Calculated properties

Crystal	System	Method	Remark	Oxygen-17 isotropic hyperfine coupling (HFC) [MHz]	Principal ¹⁷O HFCC (smallest in magnitude) [MHz]	¹⁷O hyperfine principal value (intermediate in magnitude) [MHz]	Largest-magnitude principal value of the ¹⁷O hyperfine tensor [MHz]
InGaZnO$_{4}$ in a low-density amorphous state at 4.75 g/cm³	O atom (neighbours Ga at 1.82 Å (which has 4 O), Zn at 1.95 Å (4 O), In at 2.08 Å (5 O); 3.28 Å from the defect) at an O vacancy (charge +1; the missing O was bonded to 2 In, 1 Ga and 1 Zn; nearest metals Ga at 2.1 Å, In at 2.1 Å, Zn at 2.6 Å, In at 2.6 Å and Zn at 3.5 Å)	r²SCAN	not checked against measurements; a learned potential made the glass; this form is never the stable one in HSE06	-59.5	-52.2	-52.5	-73.8